bismuth antimonide BiSb (space group R-3m, No. 166); r²SCAN+rVV10; atomic volume 33 Å^3/atom
Li<sub>4</sub>Cu<sub>3</sub>Ge<sub>2</sub>C<sub>6</sub> (space group P321, No. 150); DFT-r2SCAN; magnetic moment per atom 0.0 μ_B/atom
potassium indium selenide KIn<sub>3</sub>Se<sub>4</sub> (space group I422, No. 97), temperature: 600, bands: hse06, carriers: electrons, doping: 19; AMSET without the carriers' screening of phonons (r²SCAN's bands fitted to HSE06's, with spin-orbit coupling); AMSET thermopower at n = 10¹⁹ cm⁻³ and T = 600 K -464 μV/K; n-type PF_max at 600 K calculated with AMSET 13.4 μW/(cm K²); peak n-type thermoelectric power factor S²σ at 600 K along the most favorable axis, from AMSET 24.2 μW/(cm K²); best-to-worst-axis S²σ ratio at 600 K from AMSET, at the electron concentration that maximizes the best-axis S²σ 3.1; maximum figure of merit zT under electron doping at 600 K using an assumed lattice thermal conductivity 0.53
lanthanum aluminum iodide La<sub>2</sub>AlI<sub>3</sub> (space group P-3m1, No. 164); DFT-r2SCAN (remark: the magnetic order is undecided); largest atomic magnetic moment 0.37 Bohr magnetons; saturation magnetic polarisation J<sub>s</sub> 0.06 T; unsigned degree of spin polarisation at E<sub>F</sub> 11 %; magnetic energy difference ΔE = E<sub>other</sub> − E<sub>FM</sub> (lowest-energy other order) 1 meV per magnetic atom
PbBiCuSnSe<sub>4</sub> (space group R3m, No. 160); r²SCANh; theoretical E<sub>gap</sub> 0.5 eV
barium zirconium oxide BaZrO<sub>3</sub> (space group R-3, No. 148), nonmagnetic calculation; r²SCAN+rVV10; D<sub>calc</sub> 5.67 g/cc; atomisation energy per atom 6.87 eV per atom [measured: BaZrO3 (cubic, Pm-3m): density 6.26 g/cm³ (theoretical density)]
ordered AgCd<sub>0.75</sub>Zn<sub>0.25</sub> (space group P4/mmm, No. 123); DFT-r2SCAN; spin polarization of the current (negative for minority spin) 0.00 %; smallest principal plasma frequency 8.25 eV; maximum plasma frequency over all directions 8.70 eV; ρ × λ 9.8 10⁻¹⁶ Ω m²; ρλ along the best axis 9.4 10⁻¹⁶ Ω m²; resistivity × electron MFP, worst axis 10.8 10⁻¹⁶ Ω m²
Na6LaSb3 (space group R-3m), temperature: 300, mass of: Na, mass: 6.9; Boltzmann equation in r²SCAN, with Na's mass set to 6.9; relative coherence contribution to the lattice thermal conductivity at 300 K (BTE, r2SCAN, one element's mass changed) 26.00 %; relative weight of four-phonon processes in the scattering of heat-conducting phonons at 300 K after changing the mass of one atomic species (r2SCAN Boltzmann transport) 22.0 %; mean free path Λ<sub>50</sub> at which the normalized cumulative κ<sub>lat</sub> reaches 0.5 (r²SCAN BTE, one element's mass modified, T = 300 K) 8.9 nm; κ<sub>ph</sub>,a (300 K, r2SCAN BTE, modified mass for one atomic species) 1.06 W/m·K; κ<sub>L</sub> along b at 300 K (r2SCAN, phonon BTE, modified mass for one element) 1.06 W/m·K; lattice thermal conductivity along the c axis at 300 K (BTE, r2SCAN, one element's mass modified) 0.79 W/m·K
Bi7Te (space group Pnnm), wavelength: 633, thickness: 10; r²SCAN+rVV10; minimum plasma energy over polarizations 0.47 eV; ω<sub>p</sub>,mid/ω<sub>p</sub>,max (principal values) 0.85; R(633 nm) 80 %; LSPR quality factor −ε′/ε″ (λ = 633 nm) 0.72; L* 92; colour coordinate a* -2
NbMoSi<sub>4</sub>P<sub>8</sub> (space group Pm, No. 6); r²SCAN+D4; D<sub>calc</sub> 3.45 g/cc; energy above the convex hull of competing phases 27 meV/atom; electronic density of states at the Fermi level N(E<sub>F</sub>) 0.21 per eV per atom
Ca<sub>7</sub>Ge<sub>4</sub>Cl<sub>28</sub> (space group P-1, No. 2), gap: G0W0; the Bethe-Salpeter equation (on r²SCAN's bands, from G0W0's gap); theoretical optical gap (first bright exciton, based on the G₀W₀ band gap) 5.01 eV
CoBe<sub>6</sub> intermetallic (space group R-3, No. 148); DFT (LDA); magnetic moment per atom 0.0 μ_B/atom